First-principles data

A surface Ru atom (bonded to 9 Ru, and to F of the adsorbate; level with the adsorbate-free surface's top heavy atom) beside adsorbed atomic F on Ru(0001) with 1 ML of H in fcc sites (surface coverage 0.99 nm⁻²) was studied in r²SCAN on r²SCAN+rVV10 geometries (remark: at best metastable, as a reacted form is lower), where its Bader charge of Ru (ground state) equals 0.44 e and its Bader charge of Ru (with the core hole, counting its charge) equals 0.11 e.
Within r²SCAN on r²SCAN+rVV10 geometries, a surface Ru atom (bonded to 6 Al and 4 Ru, and to C and Si of the adsorbate; 0.2 Å above the adsorbate-free surface's top heavy atom) beside reacted SiHMe3 (split into C2H6Si (on Ru), H (on Ru) and CH3 (on Ru)) on clean (110) surface of RuAl (surface coverage 1.00 nm⁻²) (remark: other products may be lower) is found to have a Bader charge of Ru (ground state) of -1.49 e and a Bader charge of Ru (with the core hole, counting its charge) of -1.41 e.
Within r2SCAN, interstitial Ru diffusion in titanium mononitride (TiN) (Fm-3m, No. 225) is found to have a Bader charge of Ru (in the lowest state) of 0.16 e, a magnetic moment of Ru (in the lowest state) of 0.0 μB, a relaxation volume (in the lowest state) of 23.9 Å³, a shortest Ru-N distance (in the lowest state) of 1.96 Å and a shortest Ru-Ti distance (in the lowest state) of 2.05 Å.